A Ga atom (bonded to 4 O; 3.87 Å from the defect) at interstitial H (charge +1; as a hydroxyl; nearest metals In at 2.4 Å, Ga at 2.4 Å, Ga at 2.5 Å, In at 2.6 Å and In at 3.8 Å) in a-InGaO (In:Ga = 1:1) was studied in LAK on r²SCAN geometries (remark: such values missed their lab check; a learned potential made the glass), where its C_Q(⁷¹Ga) equals 16.5 MHz.
Within r2SCAN, Ge solute at the (11-23)[1-100] symmetrical tilt grain boundary in hcp Ru (Ru substitutional site, 2.0 Å off the boundary plane, 1 solute/0.83 nm²) (remark: this method missed its lab check) is found to have a segregation energy relative to a substitutional site in bulk Ru (negative = favorable segregation) of -0.35 eV.